First-principles data

With LAK, we obtain for HfTaN2 (P4/mmm) (remark: doubtful: it includes the strain energy of another functional's geometry) a formation energy of -1.29 eV per atom.
In experiments on NbC (Fm-3m), the formation enthalpy is -138.9 kJ/mol (298 K). With DFT (PBEsol), we obtain for rock salt NbC a formation energy of -0.64 eV per atom.
Measurements on BiI (C2/m) find a formation enthalpy of -13.33 kcal/mol (298 K). With r2SCAN+D3(BJ), we obtain for cubic BiI (Fm3̄m) a formation energy of 0.15 eV per atom.
Calculations on orthorhombic Cs₂Pb₂Br₅I (Cmmm) with DFT (PBEsol) yield a formation energy of -1.37 eV per atom.
With DFT (PBEsol), we obtain for MgCdZnO3 (P3m1) a formation energy of -1.66 eV per atom.
With revTPSS, we obtain for orthorhombic TaNi₃Cu₃Ga (Pmmm) (remark: doubtful: it includes the strain energy of another functional's geometry) a formation energy of -0.08 eV per atom.
Calculations on Fe2Co3Ni3 (P4mm) with SevenNet-0 (machine-learned potential) yield a formation energy of -0.02 eV per atom.
With PET-OMat-S (machine-learned potential), we obtain for HfTiV2Si4 (Pm) a formation energy of -0.55 eV per atom.
Calculations on tetragonal Hf₃NbO₈ (P4̄m2) with SCAN (remark: doubtful: it includes the strain energy of another functional's geometry) yield a formation energy of -3.52 eV per atom.
With PBE+U, we obtain for Rb3VO3 (P21/c) a formation energy of -1.84 eV per atom.
Calculations on trigonal W₂MoO₉ (P3̄m1) with AM05 yield a formation energy of -2.05 eV per atom.
With SevenNet-l3i5 (machine-learned potential), we obtain for orthorhombic FeNi₃B₂ (Fmm2) a formation energy of -0.30 eV per atom.
Calculations on an atomically thin sheet of As₂S₃ with DFT (PBEsol) (remark: doubtful: it includes the strain energy of another functional's geometry) yield a formation energy of -0.11 eV per atom.
With DFT (PBE), we obtain for C3Si (R3m) a formation energy of 0.42 eV per atom.
With DFT (PBEsol), we obtain for orthorhombic Fe₄Co₃Ni (Cmmm) a formation energy of 0.01 eV per atom.
Calculations on monoclinic Ta₃VO₈ (P2/m) with DFT (LDA) (remark: doubtful: it includes the strain energy of another functional's geometry) yield a formation energy of -2.92 eV per atom.